## SiH4 adsorbed on bare Pd(111), coverage 0.95 per nm², reacted: split into SiH (on Pd) and 3 × H (on Pd), 3 Si-H bonds opened
r2SCAN+rVV10 results
shortest adsorbate–surface Si–Pd distance: 2.22 angstrom
shortest adsorbate–surface H–Pd distance: 1.76 angstrom